Computed values

1. ordered Mo0.5W0.5Te2 (Pmm2): PBEsol+DMFT maximum long-time d-shell magnetic moment in the paramagnetic phase 0.000 μB, maximum short-time (τ = 0) d-shell moment 1.779 μB
2. Mn2F3I (Cm): HSE06+D3 (remark: not the ground state) highest spin moment of any atom 4.585 μB
3. CrV2ScN (P4/mmm): PBEsol+DMFT maximum long-time d-shell magnetic moment in the paramagnetic phase 0.581 μB, maximum short-time (τ = 0) d-shell moment 2.184 μB, quasi-particle mass in units of the bare band mass 1.389
4. Li2Ba2PAs (P-6m2): DFT-PBEsol elastic tensor component C13 25.27 GPa, elastic tensor component C33 62.74 GPa, elastic tensor component C44 32.13 GPa, Poisson's ratio (Voigt–Reuss–Hill average) 0.206, polycrystalline longitudinal sound velocity 4.349 km/s, transverse acoustic velocity v_T in polycrystalline form 2.646 km/s
5. 1T-titanium disulfide (P-3m1), applied [1-100]–[11-20] shear of +1.2%: GFN1-xTB (tight binding) (remark: without LO-TO splitting) ω_max(Γ) 312 cm^-1
6. cristobalite-type boron arsenate, ε_biax = -2.4% in the (110) plane: PET-MAD-S 1.6 (machine-learned potential) strain energy E_s 5.579 meV atom⁻¹, avg. in-plane stress (+ = tension) -3.303 GPa
7. Sb3Se2 (R-3m), ε_biax = -3.6% in the (0001) plane: SevenNet-l3i5 (machine-learned potential) (remark: without LO-TO splitting) ω_max(Γ) 173 cm^-1
8. cesium silver bismuth chloride double perovskite (Fm-3m): r2SCAN+D3(BJ)-ATM ε_s 10.5
9. FeN4 (P-1): TM highest spin moment of any atom 0.000 μB
10. LaPt4Zn2 (I4/mmm): DFT-r2SCAN cell volume per atom 17.4 Å³ per atom
11. Y2Zn6Mg (P-3m1): DFT-HSE06 calculated band gap 0.00 eV
12. SnGeSi4 (P3m1): DFT-PBEsol VRH shear modulus G 46.65 GPa, E_Hill 116.0 GPa, elastic tensor component C11 139.2 GPa, elastic tensor component C12 45.31 GPa, elastic tensor component C13 36.76 GPa, elastic tensor component C33 161.8 GPa
13. GeSi2 (I41/amd), +1.6% biaxial strain in the (001) plane: DFT-r2SCAN length of lattice vector a 3.959 Å, unit-cell parameter c 16.32 Å, theoretical density 3.345 g/cc, average nearest-neighbor distance ⟨d_NN⟩ 2.389 Å, shortest Si nearest-neighbour distance 2.377 Å, d_max from Si to its first coordination shell 2.414 Å
14. CoSi (cobalt monosilicide) (Pnma): optB86b-vdW cell volume per atom 11.5 Å³ per atom
15. In2SnBi2 (C2/m), ε_biax = -1% in the (100) plane: DFT-PBEsol lowest ω_opt(Γ) (< 0 if imaginary) 21.14 cm^-1
16. Li2CdSnTe2Se2 (Fmm2): DFT-r2SCAN highest phonon frequency at q = 0 for the cell used in the calculation 347.5 cm^-1, mixing enthalpy with respect to I-42m Li2CdSnTe4 and I-42m Li2CdSnSe4 12.33 meV atom⁻¹
17. ordered Cs0.75K0.25I (Cmmm): DFT-r2SCAN theoretical density 3.537 g/cc, average nearest-neighbor distance ⟨d_NN⟩ 3.747 Å, length of lattice vector a 10.81 Å, b lattice parameter 15.25 Å, unit-cell parameter c 5.385 Å, average distance between Cs and its 6 nearest neighbours 3.860 Å
18. TiIrNiZn (I-4m2): DFT-r2SCAN ab-plane electron-phonon resistivity at 300 K 60.21 micro-ohm cm, ρ_ph(300 K) along c 4.848 micro-ohm cm, λ_e-ph 0.219, electronic mean free path ℓ at 300 K 9.878 nm
19. HfV2Al4 (I4/mmm), on the lattice of HfV2Ga4: DFT-HSE06 (remark: without LO-TO splitting) ω_max(Γ) 447 cm^-1
20. Ba2AuSb (P4/mmm): DFT (LDA) electronic DOS in a window of about ±0.2 eV centered on the Fermi energy 0.339 states/eV per atom, average electron speed at the Fermi level 5.081 10⁵ m/s
21. B3P2Sb (Imm2), +3.6% uniaxial strain along [100], other dimensions held: PBEsol+D3(BJ) calculated band gap 0.50 eV
22. GeBiSe3 (R-3): DFT (LDA) enthalpy of formation -0.30 eV/atom
23. KAlSeTe (I212121): DFT-r2SCAN lowest ω_opt(Γ) (< 0 if imaginary) 43.59 cm^-1, orientationally averaged electronic relative permittivity ε_r,∞ 4.625, n_avg (long-wavelength limit, mean over directions) 2.151
24. TiGe3O8 (C2/m): DFT-r2SCAN cell volume per atom 9.6 Å³ per atom